Q: What does r2SCAN give for MgAu$_8$ (P$\bar{3}$1m)?
A: The ΔH$_f$ is -0.18 eV per atom.

Q: What does PBE give for CsReRuP2 (I-4m2)?
A: The ΔH$_f$ is -0.39 eV per atom.

Q: What does r2SCAN give for SmPt2B2C (I4/mmm)?
A: The ΔH$_f$ is -0.72 eV per atom.

Q: What does r2SCAN+rVV10 give for PbSnTe$_2$ (P4/mmm)?
A: The ΔH$_f$ is -0.38 eV per atom.

Q: What does r2SCAN give for Ac$_4$(AsO$_3$)$_3$(AsO$_4$) (P1)?
A: The ΔH$_f$ is -2.66 eV per atom.

Q: What does r2SCAN+rVV10 give for α-Ta$_5$Si$_3$?
A: The ΔH$_f$ is -0.63 eV per atom.
As measured, it has a formation enthalpy of -334.7 kJ/mol (tetragonal, 298 K).

Q: What does HSE06+D3 give for TlScSe$_2$ (R$\bar{3}$m)?
A: The ΔH$_f$ is -1.45 eV per atom.

Task: estimate the r2SCAN result for ThCu$_2$Ge$_2$ (I4/mmm).
Answer: ΔH$_f$ -0.52 eV per atom

Q: What does r2SCAN+rVV10 give for CsTh$_2$N$_3$ (P$\bar{3}$m1)?
A: The ΔH$_f$ is -1.47 eV per atom.

Q: What does r2SCAN give for KAc$_2$Te$_3$ (P$\bar{3}$m1)?
A: The ΔH$_f$ is -1.77 eV per atom.

Q: What does PBEsol give for Ni31Ge5Si7 (P321)?
A: The ΔH$_f$ is -0.46 eV per atom.

Q: What does r2SCAN give for NbNiSi (Pnma)?
A: The ΔH$_f$ is -0.76 eV per atom.

Task: estimate the r2SCAN result for K$_2$PtGe (P$\bar{3}$m1).
Answer: ΔH$_f$ -0.36 eV per atom

Task: estimate the r2SCAN result for Ni$_4$As$_3$Te$_2$ (R3m).
Answer: ΔH$_f$ -0.27 eV per atom

Task: estimate the r2SCAN result for SrNb2O3(PO4)2 (R32).
Answer: ΔH$_f$ -2.84 eV per atom

Q: What does r2SCAN give for Hf$_2$CSe (P6$_3$/mmc)?
A: The ΔH$_f$ is -1.31 eV per atom.

Task: estimate the r2SCAN result for TiPtAl5 (P4/mmm).
Answer: ΔH$_f$ -0.59 eV per atom

Q: What does r2SCAN give for AcPtP (I4$_1$md)?
A: The ΔH$_f$ is -1.48 eV per atom.

Q: What does r2SCAN give for Bi$_4$Si$_9$O$_{24}$ (P$\bar{6}$)?
A: The ΔH$_f$ is -2.57 eV per atom.

Task: estimate the r2SCAN result for KBa$_2$VO$_5$ (I4/mcm).
Answer: ΔH$_f$ -2.79 eV per atom

Task: estimate the r2SCAN result for Tl$_2$ZnF$_4$ (C2/m).
Answer: ΔH$_f$ -2.18 eV per atom

Task: estimate the r2SCAN+rVV10 result for half-Heusler YPtBi.
Answer: ΔH$_f$ -1.16 eV per atom

Q: What does r2SCAN+rVV10 give for La2Sb3Te (P-4m2)?
A: The ΔH$_f$ is -0.99 eV per atom.

Q: What does r2SCAN give for LuYF6 (P-6)?
A: The ΔH$_f$ is -4.42 eV per atom.

Task: estimate the r2SCAN result for BaZn$_2$F$_6$ (P$\bar{3}$1m).
Answer: ΔH$_f$ -3.12 eV per atom

Task: estimate the r2SCAN+rVV10 result for alpha-Cs$_3$Sb$_2$Cl$_9$ (P$\bar{3}$m1).
Answer: ΔH$_f$ -1.72 eV per atom

Task: estimate the r2SCAN+rVV10 result for Ba2ZnTeO6 (Fm-3m).
Answer: ΔH$_f$ -2.29 eV per atom

Task: estimate the r2SCAN result for Mg$_2$TiNi$_2$ (P4/mmm).
Answer: ΔH$_f$ -0.23 eV per atom

Task: estimate the r2SCAN result for SnIF (Pnma).
Answer: ΔH$_f$ -1.45 eV per atom

Task: estimate the r2SCAN result for Ti$_2$IrGa$_8$ (P4/mmm).
Answer: ΔH$_f$ -0.37 eV per atom

Task: estimate the PBEsol result for 2H-CuScO$_2$ (P6$_3$/mmc).
Answer: ΔH$_f$ -2.41 eV per atom

Task: estimate the HSE06+D3 result for Zn$_2$TaN$_3$ (P$\bar{3}$m1).
Answer: ΔH$_f$ -0.50 eV per atom